α-AlF3(01-12), 5c site, reaction Al(NMe3)* + 3 F* → Al vacancy + AlF3(NMe3)(g) at a top Al atom (originally bonded to 5 F), in-plane supercell area: 1.92 nm2 by RPBE//r2SCAN+rVV10 (remark: not checked against measurements) => etch product desorption energy 2.10 eV
bond-breaking step CHCC* → CH* + C2* on the Al/Cu-terminated (101) slab of θ-CuAl2 by RPBE//rev-vdW-DF2 (remark: the surface itself rearranges) => energy barrier for the surface reaction from the adsorbed initial state 1.56 eV
HfO2 in the orthorhombic Pbcn structure with 6.25% Y and 6.25% Ta substitution on the cation sublattice, 0% biaxial strain relative to the polar phase's (001) plane, lowest-energy orientation for this phase, one Hf28Y2Ta2O64 SQS cell by r2SCAN+rVV10 (remark: not checked against measurements) => calculated band gap Eg (counting any defect levels) 4.65 eV
C-type O3Y2, diffusion of yttrium-site hafnium via yttrium vacancies, path: the lowest for long-range travel, charge -2 by r2SCAN (remark: not checked against measurements) => barrier height for migration 3.51 eV
AlPt [P213], substrate-free layer, 1.22 nm thick, parallel to the (100) plane, ordered adsorption of 4.2 F atoms per nm² on the upper surface of a film 10 atomic layers thick, both surfaces ending in Al/Pt and cut 0.92 Å above the next Al/Pt layer, current flow at 300 K along the in-plane <100> direction that conducts less by r2SCAN (remark: not checked against measurements) => ballistic conductance per width G/W at -0.2 eV relative to the Fermi level 5.19 G₀/nm, ballistic conductance per width G/W at -0.1 eV relative to the Fermi level 3.54 G₀/nm, ballistic conductance per width G/W at +0.1 eV relative to the Fermi level 4.52 G₀/nm, ballistic conductance per width G/W at +0.2 eV relative to the Fermi level 4.76 G₀/nm
Br/Ge(111) at a coverage of one Br on every top-layer Ge atom, etch step (*Ge)3GeBr + H(g) → (*Ge)2GeHBr + *Ge• (H• breaking the Ge-Ge back bond), lateral cell size: 1.25 nm² by HSE06-D3(BJ)//r2SCAN+rVV10 with a ωB97M-V cluster correction (remark: r2SCAN+rVV10 missed its lab check on barriers; a lower path may exist; for an etchant aimed at that atom, though a free one may go elsewhere; semilocal DFT tends to lower or remove radicals' barriers; the saddle may be that of another motion) => E_act (adsorbed reactants → TS) 0.30 eV, ΔETS vs. isolated reactants 0.30 eV, effective barrier (largest energy rise from an earlier to a later state along the pathway) 0.30 eV
•N≡Ga3 dangling bond with an added F, near the interface of Al2O3 on Al0.25Ga0.75N(0001), 1.2 Å into the Al0.25Ga0.75N from its (000-1) nitrogen-face interface with Al2O3 (interface 2) by HSE06 (remark: one site in one model; the site was built around H, so may be tight; a lower structure may be missing; the passivant doesn't stay bonded at the defect; the defect moves or rebonds away from this site; its depth differs with its charge; not checked against measurements) => fluorine binding energy (positive when bound, relative to the free atom) for a charge-conserving reaction at q = -1 2.87 eV, binding energy with respect to free atomic fluorine for a mid-gap Fermi level in Al0.25Ga0.75N (positive means favourable) 2.87 eV, fluorine binding energy referenced to the isolated atom in the n-type limit (Fermi energy at the CBM of Al0.25Ga0.75N, positive if favorable) 4.65 eV
I-doped cubic ZnS (F-43m) with 3.12% of the S sites substituted (8.0×10²⁰ cm⁻³), regularly spaced neutral dopants, constrained to the pristine r2SCAN cell, no SO coupling by r2SCAN (remark: the same calculation in HSE06 missed its lab check; the sampled k-points may miss some valleys) => Fermi level relative to the valence band maximum 3.676 eV, upward shift of the absorption onset energy 1.077 eV, optical (conductivity) effective mass of electrons 0.454 m0, bare plasma frequency ωp 1.56 eV
NTa2 [P-31m], bound B–vacancy pair, with the vacancy on the Ta site,, B coordination: 5 Ta + 2 N, incl. E_f(V_Ta) vs. elemental Ta, B source: B2H6, H2 released by PBEsol on rescaled r2SCAN geometries (remark: not checked against measurements; a site further from the vacancy may bind it more) => heat of solution without zero-point correction 2.93 eV, solution energy including r2SCAN zero-point energy 2.61 eV
HfSi2 [Cmcm], free-standing 0.97 nm thick (010) film, 6 atomic layers, both faces Si-terminated and cut 2.10 Å above the next Hf layer, 300 K, current along [001] by PBEsol on rescaled r2SCAN geometries (remark: not checked against measurements) => Sharvin conductance per unit width 10.0 G₀/nm, Sharvin conductance per unit cross section GSh/A 0.803 ×10¹⁵ S/m², ballistic conductance per unit area relative to bulk 1.90, σ/σ_bulk in the constant relaxation time approximation with τ = τ_bulk 1.39
beta-Ga2O3, v_Ga-Ca_Ga, charge -1, spin 1/2, on the Ga site with 4 O at a mean 1.84 Å and the Ga site with 6 O at a mean 2.00 Å, about C1 symmetry, nucleus: Ga with 4 O at 1.83 to 1.85 Å, 3.96 Å from the atom with the most spin by r2SCAN on HSE06 geometries => CQ(⁶⁹Ga) 16.4 MHz, spin density integrated over the atom's Voronoi cell 0.001 electrons
Mo(110) (clean), band of the bend of NH bonded to three Mo (2 modes per cell) at the reacting site after the step NH2* → NH* + H* (earlier: NH2 is adsorbed alone), slab model with a cell area of 1.1 nm² by r2SCAN+rVV10 (remark: not checked against measurements; the product may have lower forms) => IR intensity per cell with the field normal to the surface 0.4 km/mol